Simulation summary

At the G0W0 from r²SCAN level, barium lead titanium oxide (Ba2PbTiO6) in No. 26 shows a theoretical G₀W₀ QP energy gap taken as input to the ionization rates of 2.06 eV, an onset energy of fast impact ionization for holes (G0W0) of 3.6 eV and an electron lifetime τ(Ec + 15 eV) from G_0W_0 of 1.50 fs.